Simulation summary

At the HSE06 level, the Al–Be complex (AlB–BeB) in h-BN (at the measured lattice, charge +1, spin 1, about C1 symmetry, nucleus: B with 3 N at 1.42 to 1.44 Å, 1.42 Å from the atom with the most spin) (remark: in a test radical the isotropic part was over 25% off the all-electron value) shows a boron-11 hyperfine tensor eigenvalue closest to zero of -7.77 MHz, an intermediate-magnitude principal value of A(¹¹B) of -12.9 MHz, a principal ¹¹B hyperfine coupling constant with the largest absolute value of -14.4 MHz and a core-polarization contribution to the ¹¹B isotropic hyperfine coupling constant of 0.97 MHz.